First-principles data

Within DFT (r2SCAN), Ga2IrZr2 (space group P4/mnc, no. 128) is found to have an absolute value of the nuclear quadrupole coupling constant of iridium of 110 MHz and a maximum iridium nuclear quadrupole resonance (NQR) frequency of 55.2 MHz. Within DFT (r2SCAN), Sc2AuAl (space group P4/mmm) is found to have a main component Vzz of the EFG tensor at Au of 4.61 ×10²¹ V/m² and an Au quadrupolar asymmetry parameter ηQ of 0.00. Within DFT (r2SCAN), AuRb2F6 (space group C2/m, no. 12) is found to have an absolute value of the nuclear quadrupole coupling constant of gold of 341 MHz and a maximum gold nuclear quadrupole resonance (NQR) frequency of 171 MHz. Ca on the Ba site in double perovskite CaBa2TeO6 was studied in r2SCAN with HSE06 band edges, where its (0/2-) transition level below the conduction band equals 0.69 eV. Within DFT (r2SCAN), Al3PtSc4 (space group P4/mmm, no. 123) is found to have a main component Vzz of the EFG tensor at Pt of -13.4 ×10²¹ V/m² and a Pt quadrupolar asymmetry parameter ηQ of 0.00. PdFe2O (space group Cm, no. 8) was studied in DFT (r2SCAN), where its density of states at the Fermi energy equals 0.40 per eV per atom. Within r2SCAN + spin-orbit coupling, Co3La2As4 (space group P-4m2, no. 115) is found to have a magnetocrystalline anisotropy constant of -0.018 MJ/m³ and a MCA energy of -0.0063 meV per magnetic atom. MgIn2GeN4 (space group I-42m) was studied in DFT (r2SCAN), where its polaron-renormalized hole effective mass equals 1.5 mₑ.